Calculated properties

zero-bias MIM junction of FE Hf₀.₅Zr₀.₅O₂(001) (Pca2_1) with Mo(110) on both sides, 8 cation planes thick, ordered alloy, bcc Mo strained to fit the film, abrupt single-domain model, polarization counted from cubic fluorite, planes counted from the interface that the polarization points away from by r²SCAN+rVV10 (remark: not checked against measurements) => average cation charge from Bader analysis in cation layer 7 2.66 e, average cation charge from Bader analysis in cation layer 8 2.27 e
bare Al(110) following bromine adsorption, 17.8 × 10¹⁴ cm⁻² Br added, surface unit cell of 0.90 nm² by RPBE//r²SCAN+rVV10 (remark: a rebuilt layer, which a real surface needn't reach; r2SCAN+rVV10 missed its lab check on level shifts) => WF 5.28 eV, ΔWF vs. unmodified surface 1.25 eV
the gas-phase reaction Ru(tmm)(CO)2 + Si(NH2)(OSiH3)3 → RuH(NHSi(OSiH3)3)(tmm)(CO)2, second reactant: a molecular model of an amino group on oxide; surface modeled: silicon oxynitride; tmm: trimethylenemethane by transition-state theory with Eckart tunneling on PW6B95-D3(BJ)//ωB97X-D3(BJ) (remark: not checked against measurements; in ωB97M-V at 300 °C it's limited by the product's own Gibbs energy, so only an upper bound; the pair has a much lower bound form, so the molecule may stay on the site instead; a species has a lower, rearranged form; needs a change of spin, so may be far slower; a species is a high-lying triplet, not what would really form) => common logarithm of the limiting high-pressure second-order rate constant in cm³/(molecule·s) at 100 °C via the singlet pathway -37.3, common logarithm of the limiting high-pressure second-order rate constant in cm³/(molecule·s) at 200 °C via the singlet pathway -32.8, common logarithm of the limiting high-pressure second-order rate constant in cm³/(molecule·s) at 300 °C via the singlet pathway -29.7, common logarithm of the limiting high-pressure second-order rate constant in cm³/(molecule·s) at 400 °C via the singlet pathway -27.6
gas-phase DI channel e⁻ + SiH₂F → 2e⁻ + SiHF⁺ + H by ωB97M-V//ωB97X-D3(BJ) (remark: not checked against measurements) => 0 K thermochemical threshold energy 11.76 eV
a-In-Zn-O (cation ratio In:Zn = 1:2), O atom (bonded to 2 In and 2 Zn; 2.98 Å from the defect) at interstitial H (charge +1; as a hydroxyl; nearest metals Zn at 2.4 Å, Zn at 2.6 Å, Zn at 2.6 Å, In at 2.7 Å and In at 2.8 Å) by HSE06 on r²SCAN geometries (remark: such values missed their lab check; a learned potential made the glass) => ¹⁷O quadrupolar coupling constant C_Q 3.63 MHz
a 3-atom Ag cluster on Ru(0001), unreacted with the surface by r²SCAN+rVV10 (remark: this method missed its lab check; the program warned about an electronic state; the heaped form may be barely stable, or a saddle) => energy of the heaped or upright form less the flat-lying form 1.46 eV
glassy Si₄O₅N₂, one Kr atom, at the migration bottleneck of one glass model, inside a ring with 6 Si, 1 N and 5 O members, centred 1.96 Å from the nearest atom before gas insertion, tightest contact 2.61 Å from guest Kr to host O by rev-vdW-DF2 on r²SCAN+rVV10 geometries (remark: not checked against measurements; a learned potential made the glass) => permeation activation energy E_P (maximum along the most favorable pathway through the glass, measured from the free gas) 2.95 eV, percolation barrier for diffusion through the glass, measured from the deepest site 3.17 eV
amorphous Ta₂O₅ with 4.7 OH/nm², MoO2Cl2 adsorbed on a full inhibitor layer of butylphosphonic acid (bound by BuPO3H2 + OH* → PC4H10O3* + H2O; 4.7 per nm²), less one molecule per cell,, 1.27 nm² surface unit cell by transition-state theory on HSE06-D3(BJ)//r²SCAN+rVV10 (remark: not checked against measurements; one patch of a glass that a learned potential made; the reference layer relaxed to a lower form; the slab has a lower form; with estimated vibrations) => activation energy for molecular desorption from the Arrhenius equation at 400 °C 1.28 eV, log10 k_des (k_des in s⁻¹) for desorption of the intact molecule at 250 °C 5.5, log10 k_des (k_des in s⁻¹) for desorption of the intact molecule at 400 °C 8.3, log10 k_des (k_des in s⁻¹) for desorption of the intact molecule at 550 °C 10.0
CH₃CHOH* dissociation to CH₃CHO* + H* at the (110) surface of molybdenum by RPBE//rev-vdW-DF2 => activation energy from the adsorbed reactant 0.67 eV
bare W(110) surface, MoCl5 adsorbed on a full inhibitor layer of trichloro(propyl)silane (bound by Si(nPr)Cl3 → SiC3H7* + 3 Cl*; 1.3 per nm²), less one molecule per cell,, in-plane cell area 1.48 nm², pressure of the gas 10 Pa by transition-state theory on rev-vdW-DF2//r²SCAN+rVV10 (remark: not checked against measurements; the inhibitors move aside, over an unknown barrier; with estimated vibrations) => common logarithm of the fraction of sites occupied by the intact molecule at equilibrium at 400 °C, disregarding reactions 0.0
dried amorphous SiO2, with strained, exposed Si and 1.4 free OH per nm², reaction O-H* + GeCl4 → O-GeCl3* + HCl, 1.45 nm² cell, gas at 10 Pa by transition-state theory on HSE06-D3(BJ)//r²SCAN+rVV10 (remark: not checked against measurements; one patch of a glass that a learned potential made; the slab has a lower form) => Arrhenius desorption energy E_des of the gaseous product, T = 250 °C 0.22 eV, log10(k_des/s⁻¹) of the gaseous product at 250 °C 12.3
diamond cubic Si (Fd-3m), Ta on Si's site, charge +1, Ta relaxed off the site, no free-carrier scattering, 1e20 defects/cm³ by r²SCAN + T-matrix and Boltzmann transport (remark: this method missed its lab check on dopants that give free carriers) => relative reduction in κ_ph (300 K) 72 %, 300 K thermal resistivity rise due to defects 16 m K/kW
non-crystalline In–Ga–Zn oxide with [In]:[Ga]:[Zn] = 1:3:6, O atom (neighbours Zn at 1.91 Å (which has 4 O), Zn at 1.97 Å (4 O), Ga at 2.00 Å (5 O), Zn at 2.35 Å (5 O); 2.4 Å from the defect) at interstitial H (charge 0; as H on metal; nearest metals Ga at 1.8 Å, Ga at 2.5 Å, Zn at 2.7 Å, Zn at 3.1 Å and Zn at 3.3 Å) by LAK on r²SCAN geometries (remark: a learned potential made the glass; this form is never the stable one in HSE06) => ¹⁷O Fermi contact term -23.0 MHz, principal value of A(¹⁷O) with the smallest magnitude 1.6 MHz, oxygen-17 principal hyperfine parameter A of intermediate magnitude 1.9 MHz, largest-magnitude principal component of the oxygen-17 hyperfine interaction -72.6 MHz
gas-phase reaction [InH]2 → 2 InH by a collision-limit estimate on ωB97M(2)//PBE0-D3(BJ) (remark: not checked against measurements) => log10 of an upper bound on the high-pressure rate constant in s⁻¹ at 200 °C 3.4, log10 of an upper bound on the high-pressure rate constant in s⁻¹ at 300 °C 5.5, log10 of an upper bound on the high-pressure rate constant in s⁻¹ at 400 °C 7.0
bare cubic TaN(100), distorted, surface Ta atom (bonded to 5 N, and to Si of the adsorbate; 0.6 Å below the adsorbate-free surface's top heavy atom) beside reacted SiMe3Cl (split into C3H9Si (on Ta) and Cl (on Ta)), coverage 0.65 per nm² by RPBE ΔSCF on r²SCAN+rVV10 geometries (remark: its lab check passed, but had no case like this; the thin slab distorts; the surface is metastable, as it has a lower form; the slab is probably too thin, so it may be 0.4 eV off; other products may be lower) => ΔBE(Ta 4f7/2) vs. the substrate peak -0.39 eV
rutile TiO2, (101) film strained 50% of the way to the lattice of SnO2, space group P1, the ideal rutile cell's axes, single domain at 0 K and fixed strain by GGA-PBEsol (remark: the same calculation in r2SCAN+rVV10 missed its lab check; undoped rutile TiO2 comes out much too soft) => lowest principal static k-value 121, intermediate principal value of the static permittivity tensor 141, highest principal value of the static permittivity tensor 471
additional nickel atom in the amorphous CaMgSi₂O₆ matrix, q = 0, average of the lowest-energy sites of the cells by r²SCAN+rVV10 on r²SCAN geometries (remark: not checked against measurements; a learned potential made the glass) => solution energy referenced to bulk Ni 2.10 eV, E_sol (ref. free Ni atom) -2.75 eV
gaseous RhS2, name: rhodium disulfide by binary-encounter-Bethe (BEB) theory on Hartree-Fock orbitals with an ωB97M-V threshold (remark: not checked against measurements; its ionization threshold is unsure; Hartree-Fock's electronic state may differ from DFT's; a ground state's spin is unsure; a species has a lower, rearranged form) => electron-impact ionisation rate coefficient for Maxwellian electrons at kT = 2 eV 4.8e-16 m³/s, electron-impact ionisation rate coefficient for Maxwellian electrons at kT = 3 eV 3.5e-15 m³/s, electron-impact ionisation rate coefficient for Maxwellian electrons at kT = 5 eV 2e-14 m³/s, electron-impact ionisation rate coefficient for Maxwellian electrons at kT = 10 eV 9.2e-14 m³/s
the gas-phase dissociative electron attachment e⁻ + Hnacnac → CH3NC(CH3)CHC(CH3)NH + CH3⁻, parent molecule: N,N'-dimethyl-2,4-pentanediimine (enamine) by ωB97M-V//ωB97X-D3(BJ) (remark: not checked against measurements) => 0 K thermochemical threshold energy 3.07 eV
Ir(acetylacetonate)(CO) adsorbate on the Ir(211) slab, acac: acetylacetonate by rev-vdW-DF2 => iridium–carbon bond length in the adsorbate 1.86 angstrom
ZrN (zirconium nitride) (Fm3̄m), migration of the fluorine interstitial, p(HF) = p(H₂) = 1 bar, assuming a dilute solution and no compound formation by r²SCAN+rVV10 + harmonic transition-state theory on rescaled r²SCAN geometries and vibrations (remark: not checked against measurements) => common logarithm of the permeability coefficient in atoms per metre per second at 100 °C -40.6, common logarithm of the permeability coefficient in atoms per metre per second at 400 °C -14.7, common logarithm of the permeability coefficient in atoms per metre per second at 800 °C -2.6
adsorbate-free β-Si₃N₄(101̄0), Hf atom (in Cl2Hf; bonded to 2 Cl, and to 3 N of the surface) of reacted HfCl4 (split into Cl2Hf (on N and Si) and 2 × Cl (on Si)), adsorbed at an areal density of 0.76/nm² by PBEsol ΔSCF on r²SCAN+rVV10 geometries (remark: not checked against measurements; other products may be lower; less sure, as electrons probably drifted into a level that the hole pulls down; less sure for a transition metal in a compound) => Hf 4f7/2 core-level shift with respect to Hf bound to 4 Cl atoms in gaseous HfCl₄ -1.38 eV
removal of one chlorine atom from an isolated ZnCl₂(AsH₃) molecule to leave ZnCl(AsH₃) by r²SCAN-D4//ωB97X-D3(BJ) (remark: not checked against measurements) => bond dissociation energy D_0 4.46 eV
a vacancy of O at the 180° domain wall on (100) in polar orthorhombic (Pca21) Hf0.5Zr0.5O2, with the tetragonal pattern kept and the polar layers in register, cations ordered in planes that alternate along c, charge +2, defect at (0.25, 0.75, 0.25) of the non-polar parent's cell, 3-fold O site, one defect per 51 Å² of wall by LDA on r²SCAN+rVV10 geometries (remark: not checked against measurements; the defect changes its form as the wall passes; the periodic cell distorts the wall's potential step; uncorrected for its images' field, which can attract the wall) => abs(E_domain 1 − E_domain 2) of the defect 0.076 eV
SiI₄ adsorbed at the (011) face of PtSi with Si termination (axis convention b < a < c) by rev-vdW-DF2 (remark: this method missed its lab check on binding energies; a pose with a barely broken bond is lower; some starts fell apart, so it may be short-lived) => harmonic free energy of adsorption at 10 Pa and 200 °C 0.61 eV, harmonic free energy of adsorption at 10 Pa and 300 °C 0.87 eV, harmonic free energy of adsorption at 10 Pa and 400 °C 1.13 eV
TiSi (titanium monosilicide) (Pnma), freestanding 0.5 nm (001) film, 8 atomic planes, Si/Ti termination top and bottom, bulk-truncated distance to the next Si/Ti layer 1.13 Å, 300 K, I ∥ [010], site-projected within atomic spheres by r2SCAN meta-GGA => G_layer/G_total (ballistic, layer 1 from the top, Ti) 24.3 %, G_layer/G_total (ballistic, layer 2 from the top, Si) 1.8 %, G_layer/G_total (ballistic, layer 3 from the top, Si) 1.9 %, G_layer/G_total (ballistic, layer 4 from the top, Ti) 22.0 %
a-Ga-Zn-O (cation ratio Ga:Zn = 2:1), O atom (bonded to 1 Ga and 2 Zn; 3.01 Å from the defect) at an O vacancy (charge 0; the missing O was bonded to 3 Ga; nearest metals Ga at 1.4 Å, Ga at 1.6 Å, Ga at 2.3 Å, Zn at 3.2 Å and Ga at 3.3 Å) by r2SCAN meta-GGA (remark: such values missed their lab check; a learned potential made the glass) => ¹⁷O quadrupolar coupling constant C_Q -4.56 MHz, EFG asymmetry parameter η 0.49
GeSi₃ (P4̄m2), lithium incorporated on the germanium sublattice, alloy with an ordered atomic arrangement by DD-RSH-CAM (remark: this method missed its lab check on levels) => ZPL (h⁺ capture at q = -1) 0.47 eV
amorphous HfO2 with 6.7 F per nm², reaction HfI4* → Hf vacancy + HfI4(g) at a top Hf atom (originally bonded to 5 F and 1 O), 1.19 nm² cell by rev-vdW-DF2//r²SCAN+rVV10 (remark: not checked against measurements; a state may be metastable; one patch of a glass that a learned potential made; the surface is metastable, as it has a lower form) => desorption energy of the volatile etch product 3.23 eV
amorphous In-Ga-Zn oxide (In:Ga:Zn = 2:1:3), O atom (bonded to 1 In, 1 Ga and 2 Zn; 3.76 Å from the defect) at interstitial H (charge -1; as a hydroxyl; nearest metals Zn at 2.4 Å, Zn at 2.6 Å, In at 2.7 Å, In at 2.7 Å and Zn at 2.8 Å) by r2SCAN meta-GGA (remark: not checked against measurements; a learned potential made the glass; it may ionize in a larger cell; metals trap two of the electrons, and in HSE06 such forms are almost never as stable as charge +1; includes a lasting rearrangement of the glass; without the cell's charged background, about 0.2 eV higher per unit of positive charge; with the core hole its sign may differ) => initial-state O 1s core-level shift (CLS) from the mean O binding energy in the defect-free film 0.46 eV, initial-state O 1s core-level binding energy shift relative to the same atom in the defect-free structure -0.17 eV
zinc-blende AlP (F-43m), interstitial O, neutral by r²SCAN + T-matrix and Boltzmann transport (remark: this method missed its lab check; may not be converged in the phonon mesh; rough, as an atom is too loosely held to be harmonic; its structure depends on the supercell's size) => κ_ph (T = 300 K, n_def = 1 × 10¹⁷ cm⁻³) 106 W m-1 K-1, lattice thermal conductivity at 300 K for a defect concentration of 1 × 10¹⁸ cm⁻³ 104 W m-1 K-1, lattice thermal conductivity at 300 K for a defect concentration of 1 × 10¹⁹ cm⁻³ 93.7 W m-1 K-1, κ_latt(300 K) at a defect concentration of 1×10²⁰ cm⁻³ 59.2 W m-1 K-1, κ_ph (T = 300 K, n_def = 1 × 10²¹ cm⁻³) 20.3 W m-1 K-1
+2 charge state of the peroxide created when holes self-trap in an amorphous InGaZnO₄ model cooled at 3 K/ps, in a few-Å radius around an O site at the VB edge, original nearest neighbors Zn 1.86 Å, In 2.03 Å, In 2.10 Å by r2SCAN meta-GGA (remark: a learned potential made the glass; not checked against measurements, and a related check on crystals missed; a single hole may be bound too weakly; one site in one model) => E_c − ε(+1/+2) 0.97 eV, ε(+1/+2) − E_v 0.47 eV